We ran optB88-vdW//rev-vdW-DF2 on the reaction Ru(EtCp)(dmpd)* + O* → Ru(dmpd)* + cyclo[C(CH2CH3)CHCH(O)CHCH]* on Ru(10-11) (dmpd: 2,4-dimethylpentadienyl) (remark: the same calculation in rev-vdW-DF2 missed its lab check; only an estimate, as no saddle converged) and found that its activation barrier from the separately adsorbed reactants is 1.35 eV. When the surface step CH2CHCH(CH2)O* + O* → CH2CCH(CH2)O* + OH* on the (100) face of iridium is calculated with RPBE//rev-vdW-DF2, the activation barrier from the separately adsorbed reactants is 1.24 eV. When the reaction H2O* + O* → 2 OH* on Mo(110) precovered with 8.0 O per nm² (1.12 nm² cell) is calculated with optB88-vdW//rev-vdW-DF2 (remark: the same calculation in rev-vdW-DF2 missed its lab check on clean surfaces' barriers; the layer rearranges into a higher form than its reference, and a lower one may exist), the activation barrier from the separately adsorbed reactants is 0.53 eV, the reverse activation barrier from the separately adsorbed products is 0.76 eV and the energy of the transition state less that on the clean surface, both relative to the gas is 0.66 eV. We ran RPBE//rev-vdW-DF2 on the surface step Rh(CH2CHCHCH2)* + O* → Rh* + CH2CHCH(CH2)O* on a Rh(100) surface (remark: an earlier saddle may be higher) and found that its activation barrier from the separately adsorbed reactants is 2.03 eV.